DFT results

Within DFT-r2SCAN, iridium silicide (IrSi) [Pnma, no. 62] (MnP-type structure, axes b < a < c, in tension along [001], other stresses relaxed) is found to have an interatomic distance of the most elongated Ir-Si neighbor pair at 0% strain in tension of 2.455 Å, an interatomic distance of the most elongated Ir-Si neighbor pair at 1% strain in tension of 2.467 Å, an interatomic distance of the most elongated Ir-Si neighbor pair at 2.5% strain in tension of 2.486 Å, an interatomic distance of the most elongated Ir-Si neighbor pair at 5% strain in tension of 2.521 Å, an interatomic distance of the most elongated Ir-Si neighbor pair at 7.5% strain in tension of 2.566 Å and an interatomic distance of the most elongated Ir-Si neighbor pair at 10% strain in tension of 2.613 Å.